Computed values

GFN1-xTB (tight binding) predicts that Ga₃InO₆ in R3 has a C44 of 9.03 GPa, a Poisson's ratio (Voigt–Reuss–Hill average) of 0.417, a longitudinal wave speed c_L in a polycrystal of 4.894 km s⁻¹, an isotropic aggregate V_S of 1.844 km s⁻¹ and an elastic Debye temperature θ_D of 279.5 K. PET-OMat-S (machine-learned potential) predicts that Y₃Sc₂GaN₆ in P3m1 has a C44 of 77.83 GPa, a Poisson's ratio (Voigt–Reuss–Hill average) of 0.293, a longitudinal wave speed c_L in a polycrystal of 7.085 km s⁻¹, an isotropic aggregate V_S of 3.832 km s⁻¹ and an elastic Debye temperature θ_D of 544.2 K. PET-OMat-S (machine-learned potential) predicts that TiWGe in P6̄2m has a C44 of 86.78 GPa, a Poisson's ratio (Voigt–Reuss–Hill average) of 0.329, a longitudinal wave speed c_L in a polycrystal of 5.144 km s⁻¹, an isotropic aggregate V_S of 2.595 km s⁻¹ and an elastic Debye temperature θ_D of 344.3 K. Stillinger-Weber (force field) predicts that Zn5STe4 in R3m has a C44 of 23.16 GPa, a Poisson's ratio (Voigt–Reuss–Hill average) of 0.329, a longitudinal wave speed c_L in a polycrystal of 4.394 km s⁻¹, an isotropic aggregate V_S of 2.218 km s⁻¹ and an elastic Debye temperature θ_D of 248.3 K.